trigonal yttrium oxide fluoride, interstitial gold (Au_i) | DD-RSH-CAM (remark: the guest may have taken a host atom's site; this charge state isn't settled) | nearest-neighbour Au–Y distance, charge state -1 2.65 Å